Computed values

| Crystal | Symmetry | Method | Computed E_gap [eV] |
|---|---|---|---|
| KInS2 | I-42d | DFT-HSE06 | 2.91 |
| cubic LiTl2LuF6 | Fm-3m | DD-RSH-CAM with spin-orbit coupling | 7.01 |